We ran PBE on Lu7Ni3 (P63mc, no. 186) and found that its magnetic moment is 0.08 μB per atom.
We ran r2SCAN+U on BaFe4O7 (Pm) and found that its magnetic moment is 0.00 μB per atom.